[LDA] NiAgIn (P3m1), constrained to the NiCuIn lattice: density of states within about 0.2 eV of the Fermi energy = 0.398 states/eV per atom
[r2SCAN] MoNi (P4/mmm): calculated band gap = 0.00 eV